First-principles data

MACE-MPA-0 (machine-learned potential) gives Ba3Mg3AsN2H3 (R3) an elastic modulus C44 of 31.08 GPa, a Voigt-Reuss-Hill Poisson ratio ν_VRH of 0.279, a polycrystalline longitudinal elastic wave velocity vl of 4.151 km s⁻¹, a transverse elastic wave velocity in the polycrystal of 2.298 km s⁻¹ and a Debye temperature (elastic) of 284.3 K.

DFT-r2SCAN gives TiHf2CN2 (I4mm) (on the lattice of TiNb2CN2) a ρλ figure of merit for c-axis transport of 14.15 10⁻¹⁶ Ω m².